crystal	system	method	shortest bond from adsorbate C to surface Ru [Å]	longest Ru-C bond length within the adsorbate [Å]	longest C-C bond length within the adsorbate [Å]
Ru(EtCp)(dmpd) adsorbed on Ru(0001) precovered with 1.3 (EtCp) per nm²	1.59 nm² cell, dmpd: 2,4-dimethylpentadienyl	rev-vdW-DF2	2.34	2.31	1.53